Simulation summary

Calculations on La3Ge2Cl3 (C2/m) with r2SCAN+rVV10 yield a net magnetic moment μ of 0.00 μ_B/atom.